Calculated properties

Compound & Space group & System & Theory & Remark & Result \\
\hline
Ba$_4$Mn$_3$ScO$_{12}$ & #166 & - & r²SCAN+U & without LO-TO splitting & top zone-centre optical mode 717 cm^-1 \\
Ba$_3$LaInS$_6$ & #167 & evaluated at temperature T = 600 K & r²SCAN+rVV10 & - & cutoff frequency for 50% of the phonon heat transport in 100 nm grains 45 cm^-1; cutoff frequency for 90% of the phonon heat transport in 100 nm grains 138 cm^-1 \\
RhF$_4$ & #43 & - & PBEsol+U & without LO-TO splitting & top zone-centre optical mode 680 cm^-1 \\
La2ReO5 & I4/m & at 300 K & r2SCAN & - & third-order anharmonic force in classically sampled thermal configurations as a percent of the harmonic force 15; Γ$_{4ph}$ as a percentage of Γ$_{total}$ for heat-carrying phonons 4; coherence contribution to lattice thermal conductivity in percent 7 \\
BaNb2O6 & C2/m & at 600 K & r2SCAN & - & cutoff frequency for 50% of the phonon heat transport 75 cm^-1; cutoff frequency for 90% of the phonon heat transport 584 cm^-1 \\
Ag$_2$PdCl$_4$ & #64 & - & r²SCAN+SOC & The undoped crystal's own electrons and holes change the coefficient by 10 μV/K or more up to 10¹⁸ per cm³ at 900 K, and the second set's often at heavier doping and lower temperature too. Those values hang on the gap, and on giving electrons and holes the same relaxation time. r2SCAN usually makes a gap too narrow. HSE06 gives these bands a gap of 2.32 eV & intrinsic thermopower at 600 K 742 μV K⁻¹; intrinsic thermopower at 900 K 585 μV K⁻¹ \\
CaNb$_2$F$_{12}$ & #5 & - & r²SCAN+rVV10 and r²SCAN & - & stiffness coefficient c$_{46}$ -3.7 GPa \\
Na$_6$WP$_4$ & #186 & evaluated at temperature T = 600 K & r2SCAN & - & intragranular κ$_{lat}$ along the a axis (grain size 100 nm) 0.86 W/m-K; κ$_L$ along b in a single 100 nm grain 0.86 W/m-K; c-axis lattice thermal conductivity of a single 100 nm grain 1.0 W/m-K \\